Simulation summary

Compound, System, Theory, Remark, Result
amorphous In-Ga oxide (In:Ga = 1:2), "Ga atom (bonded to 4 O; 3.10 Å from the defect) at interstitial H (charge +1; as a hydroxyl; nearest metals Ga at 2.5 Å, In at 2.6 Å, Ga at 2.6 Å, In at 2.7 Å and In at 2.9 Å)", r2SCAN meta-GGA, such values missed their lab check; a learned potential made the glass, ⁷¹Ga quadrupole coupling constant (C_Q) -21.9 MHz; electric-field-gradient (EFG) asymmetry η 0.34
a-InGaO (In:Ga = 1:5), "Ga atom (bonded to 5 O at 1.82 to 2.25 Å), defect-free quenched configuration #6", LAK on r²SCAN geometries, such values missed their lab check; a learned potential made the glass, ⁷¹Ga quadrupole coupling constant (C_Q) 27.2 MHz
a-GaZnO (Ga:Zn = 2:1), "Ga atom (bonded to 4 O; 3.96 Å from the defect) at an O vacancy with one H 3.4 Å away (charge +1; as H on metal; the missing O was bonded to 2 Ga and 1 Zn; the metals nearest to the vacant site are Ga at 1.7 Å, Ga at 2.0 Å, Zn at 2.1 Å, Ga at 3.3 Å and Zn at 3.4 Å)", r2SCAN meta-GGA, such values missed their lab check; a learned potential made the glass, ⁷¹Ga quadrupole coupling constant (C_Q) 17.1 MHz; electric-field-gradient (EFG) asymmetry η 0.36
amorphous Ga2O3, "Ga atom (bonded to 4 O; 3.37 Å from the defect) at an O vacancy holding one H (charge -1; as H on metal; the missing O was bonded to 3 Ga; nearest metals Ga at 1.6 Å, Ga at 1.9 Å, Ga at 2.1 Å, Ga at 3.2 Å and Ga at 3.4 Å)", HSE06 on r²SCAN geometries, "such values missed their lab check; a learned potential made the glass; metals trap two of the electrons; the sign means little, as η is near 1", ⁷¹Ga quadrupole coupling constant (C_Q) -12.1 MHz
a-GaZnO (Ga:Zn = 5:1), "Ga atom (bonded to 4 O at 1.83 to 1.86 Å), defect-free quenched configuration #8", LAK on r²SCAN geometries, such values missed their lab check; a learned potential made the glass, ⁷¹Ga quadrupole coupling constant (C_Q) 10.0 MHz
amorphous In-Ga-Zn-O (In:Ga:Zn = 1:4:1), "Ga atom (bonded to 4 O; 2.43 Å from the defect) at an O vacancy holding two H (charge +2; as one H on metal and a hydroxyl; the missing O was bonded to 1 In, 1 Ga and 1 Zn; nearest metals Ga at 2.0 Å, In at 2.2 Å, Zn at 2.2 Å, Ga at 3.2 Å and Ga at 3.8 Å)", r2SCAN meta-GGA, "such values missed their lab check; a learned potential made the glass; the sign means little, as η is near 1", ⁷¹Ga quadrupole coupling constant (C_Q) -21.8 MHz; electric-field-gradient (EFG) asymmetry η 0.97